With r2SCAN-D4/SMD//B3LYP-D4, we obtain for the aqueous cleavage of the Si-Si bond of SiH-Si at a corner of a ten-atom cage cut from silicon and capped with H, as on a (111) face (a cluster model of silicon) by OH⁻ with N(CH3)4⁺ (3 further explicit waters, etchant at 1 mol/L, its parts already together, associative path) (remark: this method missed its lab check) an activation free energy at 25 °C (largest rise from the reactants or any earlier minimum) of 52.8 kJ mol⁻¹ and a log10 of the per-bond transition state theory rate in s⁻¹ at 25 °C with 1 M preformed etchant complex of 3.5.
With LC-ωPBE-D3(BJ)/SMD//B3LYP-D4, we obtain for Si–O bond hydrolysis of Si(OH)F2-OH in water (in neat water with 3 additional explicit waters, associative route) (remark: this method missed its lab check) an activation free energy at 25 °C (largest rise from the reactants or any earlier minimum) of 30.7 kJ mol⁻¹ and a base-10 logarithm of the per-bond Eyring rate (s⁻¹) in neat water at 25 °C of 7.4.